Calculated properties

Crystal	Symmetry	Case	Method	Result
HfZrO4	P-4m2	biaxial ε∥ = -1.2%, (001) plane	HSE06@PBE	computed E_gap 6.36 eV
Fe3CoPtNi	P4mm	biaxial ε∥ = +1%, (001) plane	DFT-PBEsol	total magnetic moment per atom 1.82 μB per atom